Simulation summary

1. AlN(0001) with OH (θ = 3/4) and H2O (θ = 1/4) coadsorbed on separate top-layer Al atoms, Si atom (bonded to 2 H and 2 Cl, and to O of the surface) of intact adsorbed SiH2Cl2, coverage 1.00 per nm²: r2SCAN+rVV10 (remark: the slab has an unscreened polarization field; the surface is metastable, as it has a lower form; at best metastable, as a reacted form is lower; a bond of the surface opens) min. Si-H bond distance 1.49 Å, longest Si–H bond length 1.50 Å, min. Si-Cl bond distance 2.26 Å, longest Si–Cl bond length 2.28 Å, adsorbate–surface Si–O bond length 1.63 Å, height z (z = 0 at the top heavy atom of the adsorbate-free surface) 1.6 Å